ordered W0.5Mo0.5TeS0.5Se0.5, sheet by r²SCAN → enthalpy of mixing from the two-dimensional end members WMoS3Se and WMoTe3Se of the same structure type 7.684 meV per atom